First-principles data

formula  space group  system  theory  theoretical band gap [eV]  experiment
HfTaNb2C4  I-4m2  -  DFT (r2SCAN)  0.00  -
wurtzite AlN  P63mc  at 3 GPa  GW (G0W0 from PBE)  5.79  AlN (2H, P63mc) at ambient pressure: band gap = 6.2 eV (300 K)